| Formula | System | Theory | Remark | Effective phonon energy at charge +1, +1/0 configuration coordinate [meV] | Reorganisation energy λ for q = 0, starting at the q = +1 equilibrium geometry [eV] | Huang–Rhys factor S for relaxation in charge state 0 from the geometry of charge state +1 | Effective phonon energy at charge 0, +1/0 configuration coordinate [meV] | PL band width W(0 K) for electron capture by the +1 state [eV] |
|---|---|---|---|---|---|---|---|---|
| baddeleyite-type hafnium oxide | substitutional In impurity at the Hf site ($\mathrm{In_{Hf}}$), N↑ − N↓ equivalent to 2 μB at q = +1 and 1 μB at q = 0 | DD-r2SCAN | the same atoms are lower as another defect; such values missed their lab check | 26 | 1.26 | 38 | 29 | 0.51 |